DFT results

Si5C3 (space group P1, no. 1), neutral C_Si defect (next to 3 C), 32-atom cell, C-rich growth conditions | DFT-PBEsol (remark: doubtful: it relaxed to a cell whose proportions differ from the given one's by over 8%) | defect formation energy: 2.35 eV